Simulation summary

[vdW-DF3-opt1] ordered Na0.5Li0.5S (I-4m2, #119): formation energy referenced to the I4/mmm phases of LiS and NaS = 57.93 meV per atom